{"compound": "α-cristobalite SiO2(101) with 4.9 single silanols per nm²", "system": "etch step (*NH)Si(CH3)3 + HCl(g) → *NH2 + SiCl(CH3)3(g) (HCl breaking the last Si-N back bond), 1.63 nm² cell", "method": "r2SCAN+rVV10", "remark": "this method missed its lab check on barriers; a higher saddle may lie on the way; the saddle covers only a later part of the step", "activation energy from the adsorbed state [eV]": 1.09, "ΔE‡ measured from the separated reactants [eV]": 0.15}